DFT results

With PBEsol (partly with r2SCAN force constants) + T-matrix and Boltzmann transport, we obtain for Al on Si's site in 3C-SiC in F-43m (charge -1, no free-carrier scattering, 1e20 defects/cm³) (remark: the same calculation in r2SCAN missed its lab check on dopants that give free carriers) an average inverse relaxation time for phonon-defect scattering at 2 THz (mass term only) of 0.00012 ns⁻¹, an average inverse relaxation time for phonon-defect scattering at 3 THz (mass term only) of 0.00065 ns⁻¹, an average inverse relaxation time for phonon-defect scattering at 4 THz (mass term only) of 0.0023 ns⁻¹, an average inverse relaxation time for phonon-defect scattering at 6 THz (mass term only) of 0.016 ns⁻¹, an average inverse relaxation time for phonon-defect scattering at 8 THz (mass term only) of 0.099 ns⁻¹ and an average inverse relaxation time for phonon-defect scattering at 12 THz (mass term only) of 0.31 ns⁻¹.